Simulation summary

crystal, symmetry, lab value, functional, result
2H-MoS2, P63/mmc, "MoS2 (P63/mmc): electron mass = 0.85 m_e (approximate, electron-doped surface layer, density of order 1e13 cm-2, ARPES)", r²SCAN+rVV10, average electron effective mass 0.68 m_e
KAgHfSeS2, "P21/m, no. 11", -, hybrid DFT (HSE06), theoretical Eg 1.21 eV
Mn4ZnGa3, "Pmmm, no. 47", -, DFT (r2SCAN), net spin moment 0.00 Bohr magnetons per atom
YPd4Si, "Cmmm, no. 65", -, DFT (r2SCAN), average Bader charge of Y 1.86 e; average Bader charge of Pd -0.57 e; average Bader charge of Si 0.43 e